Calculated properties

## Al [Fm-3m], N migration by the interstitial mechanism, under 1 bar of N2, as if the solution stayed dilute and no compound formed
RPBE + harmonic transition-state theory on rescaled r2SCAN geometries and vibrations results
remark: the same calculation in r2SCAN missed its lab check on diffusivities; beyond the dilute limit, so only a formal value
log10 P (permeability in atoms/m/s, T = 100 °C): 10.7
log10 P (permeability in atoms/m/s, T = 400 °C): 14.2